barium strontium gold oxide BaSrAu2O8 (space group P1, triclinic) by DFT (PBEsol) => formation energy -1.10 eV per atom
CaRhCoSnSi (space group Imm2, orthorhombic) by vdW-DF2 => formation energy -0.48 eV per atom
hafnium platinum silicide Hf2Pt3Si4 (space group P-3m1, trigonal) by N12 => formation energy -0.58 eV per atom
nickel sulfide Ni5S (space group C2/m, monoclinic) by hybrid DFT (HSE06) (remark: doubtful: a missing or small moment may come from starting with too little spin, or none) => formation energy 0.06 eV per atom
La-Rh-Au-In compound La4RhAu2In (space group R-3m, rhombohedral) by DFT (r2SCAN) => formation energy -0.78 eV per atom
zinc aluminum tin nitride ZnAl2SnN4 (space group P1, triclinic) by DFT (PBEsol) => formation energy -0.70 eV per atom
distorted 1T-niobium ditelluride by r2SCAN+D3(BJ) => formation energy -0.54 eV per atom
Cs2PtCl4IBr (space group I4mm, tetragonal) by MACE-MPA-0 (machine-learned potential) => formation energy -1.29 eV per atom
Zr-Au-Ga compound Zr2AuGa3 (space group R-3m, rhombohedral) by PET-OMat-S (machine-learned potential) => formation energy -0.53 eV per atom
HgGa4As4S (space group R3m, rhombohedral) by hybrid DFT (HSE06) => formation energy -0.44 eV per atom
Sr-Ag-Pb compound SrAgPb (space group P-62m, hexagonal) by vdW-DF2 => formation energy -0.44 eV per atom
cobalt titanium telluride CoTi2Te4 (space group C2/m, monoclinic) by r2SCAN+rVV10 => formation energy -0.59 eV per atom
VMo2 (space group P21/m) by SCAN (remark: doubtful: it includes the strain energy of another functional's geometry) => formation energy -0.09 eV per atom
NpRu2Si2 (space group I4/mmm) by MACE-MPA-0 (machine-learned potential) => formation energy -0.60 eV per atom
Na2LiWO3H3 (space group R3, rhombohedral) by DFT (PBEsol) => formation energy -1.24 eV per atom
Ag2CoSiTe4 (space group I-42m) by BLYP (remark: doubtful: it includes the strain energy of another functional's geometry) => formation energy 0.05 eV per atom
In5Ga3As8 (space group Pm) by SevenNet-l3i5 (machine-learned potential) => formation energy -0.26 eV per atom
KIn3As2Se2 (space group P-4m2, tetragonal) by SG4 => formation energy -0.43 eV per atom
Zr3Fe2Cu (space group Cmmm) by PET-OMat-S (machine-learned potential) => formation energy -0.17 eV per atom
CdMgSTe (space group I-4m2) by DFT (PBEsol) => formation energy -0.71 eV per atom
Ga3Al5N7As (space group P3m1, trigonal) by hybrid DFT (HSE06) (remark: doubtful: it includes the strain energy of another functional's geometry) => formation energy -1.01 eV per atom
Mo2Re2FeCoGa2 (space group P-4m2, tetragonal) by PET-OMat-S (machine-learned potential) => formation energy 0.06 eV per atom
cesium scandium cadmium chloride CsScCdCl6 (space group P312, trigonal) by hybrid DFT (HSE06) => formation energy -1.94 eV per atom
copper mercury aluminum telluride CuHg2AlTe4 (space group Pmn21, orthorhombic) by DFT (r2SCAN) => formation energy -0.30 eV per atom
lithium molybdenum sulfide Li2MoS4 (space group I-42m, tetragonal) by optPBE-vdW => formation energy -0.99 eV per atom
HfSn4S4Se6 (space group P3m1) by rSCAN (remark: doubtful: it includes the strain energy of another functional's geometry) => formation energy -0.69 eV per atom
LaTeSe2O (space group P4/nmm, tetragonal) by hybrid DFT (HSE06) (remark: doubtful: it includes the strain energy of another functional's geometry) => formation energy -1.66 eV per atom
Ba3GeO5 (space group P-43m, cubic) by MACE-MPA-0 (machine-learned potential) => formation energy -2.58 eV per atom
MgTaRu2 (space group Fm-3m) by hybrid DFT (HSE06) (remark: doubtful: it includes the strain energy of another functional's geometry) => formation energy -0.51 eV per atom
Mo2V2STe7 (space group P3m1, trigonal) by rev-vdW-DF2 => formation energy -0.36 eV per atom
Mn7Ga2O6 (space group C2/m) by DFT (r2SCAN) => formation energy -1.43 eV per atom
Ba-In-Bi compound Ba2InBi5 (space group I4mm, tetragonal) by PET-OMat-S (machine-learned potential) => formation energy -0.43 eV per atom